PaOI [R-3m]
functional: r2SCAN+rVV10
electrons per atom (filled shells, I 5p): 5.1
band centre from the valence band top (filled shells, I 5p): -4.05 eV

Fe₁₅ZnAl₄ [P4/mmm, tetragonal]
functional: DFT-r2SCAN
electrons per atom (filled shells, Fe 3d): 6.8
band centre from the Fermi level (filled shells, Fe 3d): -2.60 eV
electrons per atom (filled shells, Zn 3d): 9.9
band centre from the Fermi level (filled shells, Zn 3d): -7.45 eV
electrons per atom (filled shells, Al 3p): 2.6
band centre from the Fermi level (filled shells, Al 3p): -3.95 eV

MgCoNi [Amm2, orthorhombic]
functional: DFT-r2SCAN
electrons per atom (filled shells, Co 3d): 7.9
band centre from the Fermi level (filled shells, Co 3d): -2.67 eV
electrons per atom (filled shells, Ni 3d): 8.9
band centre from the Fermi level (filled shells, Ni 3d): -2.03 eV

SrCu₂Au₁₀ [Fmmm, orthorhombic]
functional: DFT-r2SCAN
electrons per atom (filled shells, Cu 3d): 9.8
band centre from the Fermi level (filled shells, Cu 3d): -2.54 eV
electrons per atom (filled shells, Au 5d): 9.8
band centre from the Fermi level (filled shells, Au 5d): -4.32 eV